{"compound": "Se4SnW", "space_group": "P-6m2, no. 187", "system": "Sb at the Se position (next to 3 W), doped with 25% antimony", "method": "rev-vdW-DF2", "lattice constant a [Å]": 3.667, "lattice constant c [Å]": 12.08, "mean distance from the doped site to its 3 nearest neighbours [Å]": 2.771}
{"compound": "N5ScV4(101) surface", "space_group": "P4/mmm, no. 123", "system": "8.5 Å slab", "method": "DFT-PBE", "remark": "doubtful: the cells may differ in a second way, such as a distortion that only some of them made, so their differences needn't come from the stated change", "mean distance to the nearest neighbour [Å]": 1.857, "distance between the film's outermost nuclei [Å]": 5.931, "shortest distance between two atoms [Å]": 1.781}